Compound; System; Functional; Remark; Absorption energy of N relative to NH3(g) − 3/2 H2(g) (negative = exothermic) [eV]; Energy relative to the N adatom [eV]
interstitial nitrogen impurity just beneath the (110) face of rhodium; areal nitrogen concentration 1.6 nm⁻², lowest-energy configuration with the atom in the first 2.15 Å below the surface; rev-vdW-DF2; this method missed its lab check on pure metals; 1.45; 0.88